Simulation summary

With LDA, we obtain for MgY2O4 (I4/mmm) (remark: doubtful: it includes the strain energy of another functional's geometry) an E_form of -3.56 eV atom⁻¹.

Calculations on TaAs (Fm-3m) with PBE yield an E_form of 0.03 eV atom⁻¹.

With SevenNet-l3i5 (machine-learned potential), we obtain for rutile-type SiO2 an E_form of -2.60 eV atom⁻¹. When it is measured, the formation enthalpy is -874.4 kJ/mol (stishovite, 298 K).

With PET-OMat-S (machine-learned potential), we obtain for MoAg (R-3m) an E_form of 0.53 eV atom⁻¹.

With r²SCAN, we obtain for Mg2ZnPd (Fm-3m) (remark: doubtful: it includes the strain energy of another functional's geometry) an E_form of -0.42 eV atom⁻¹.

With r²SCAN, we obtain for HfZrTi2O8 (Pm) (remark: doubtful: it includes the strain energy of another functional's geometry) an E_form of -3.54 eV atom⁻¹.

With PBE, we obtain for Ti3TaSi4 (Pmmm) an E_form of -0.46 eV atom⁻¹.

With LDA, we obtain for In3GaSe3S (P3m1) (remark: doubtful: it includes the strain energy of another functional's geometry) an E_form of -0.51 eV atom⁻¹.